DFT results

r2SCAN gives Be solute at the Σ5(310)[001] STGB in fcc Cu (most stable site, one solute atom per 0.81 nm²) a minimum Be-Cu distance from the solute of 2.18 Å, a Bader charge on the Be solute atom of 1.47 e and a Voronoi polyhedral volume of the Be solute atom of 9.0 Å^3.